Cu2GaFeO4 (space group P-6m2), [1-100], [0001] shear strain component = +2.25% by SevenNet-0 (machine-learned potential) => strain energy per atom 0.337 meV atom⁻¹, shear stress τ 0.420 GPa
CuAu-ordered CuInS2 (space group P-4m2), -0.5% uniaxial strain along [110] by MS2 => strain energy per atom 0.083 meV atom⁻¹, σ (uniaxial, tension positive) -0.201 GPa